First-principles data

* PbBi2HgTe4 (P3m1): r2SCAN+rVV10 volume 35 Å³/atom
* AuNa$_2$P (Cmcm): r2SCAN, at 300 K with vibrations volume at 300 K with vibrations by r2SCAN 21.95 Å³ per atom
* As$_2$Be (I4$_1$22): r2SCAN+rVV10 density 4.91 g/cm³, energy above competing phases 244 meV/atom, cohesive energy 3.33 eV/atom
* BaNNbO$_2$ (P4mm): PBEsol (remark: without LO-TO splitting) highest zone-center phonon frequency 749 cm-1
* RbNaAl2Te4 (I422): r2SCAN+rVV10 net magnetic moment 0.0 μB/atom
* Br$_6$InKZr (R3): r2SCAN+rVV10 with independent particles and HSE06's gap electronic permittivity by independent particles 4.34, Abbe number 10.7, spread of the onset of absorption between polarisations 0.00 eV, limiting solar efficiency of a film 500 nm thick 2.2 %, absorption coefficient at 589 nm 0.00 per μm
* Ga$_2$In$_3$RbTe$_8$ (C2/m): r2SCAN+rVV10 net magnetic moment 0.0 μB/atom
* BBaO$_4$Sc (P$\bar{6}$): r2SCAN bulk modulus 103 GPa
* ordered TlI$_{1.5}$Br$_{0.5}$ (Cmcm): r2SCAN+rVV10 formation energy -0.5 eV/atom
* GaITe (Pnnm): HSE06+D3 net magnetic moment 0.0 μB/atom
* Cd5(BO3)3Cl (Cm): HSE06 calculated band gap 3.5 eV
* AlLa₄Cl₃ (Pm3̄m): anisotropic Eliashberg theory in PBEsol superconducting temperature by anisotropic Eliashberg theory 0.4 K